Q: What does DFT (PBE) give for In2Ga2Al2Sb5As (Pm) (remark: doubtful: it includes the strain energy of another functional's geometry)?
A: The ΔE_mix vs. Pm InGaAlAs3 and Pm InGaAlSb3 is 16.86 meV/atom.

Q: What does DFT (PBE) give for InGaAlSbAs2 (Pm) (remark: doubtful: it includes the strain energy of another functional's geometry)?
A: The ΔE_mix vs. Pm InGaAlAs3 and Pm InGaAlSb3 is 29.07 meV/atom.